DFT results

## CdMnBa$_{2}$O$_{4}$ (P4/mmm, #123), -1.2% biaxial strain in the (001) plane
MACE-MPA-0 (machine-learned potential) results
strain energy per atom: 1.847 meV per atom
average in-plane normal stress (+ tensile, − compressive): -1.360 GPa

## WMoSe2Te2 (P-6m2), +1% biaxial strain in the (0001) plane
PBE+D3(BJ) results
strain energy per atom: 2.459 meV per atom
average in-plane normal stress (+ tensile, − compressive): 1.848 GPa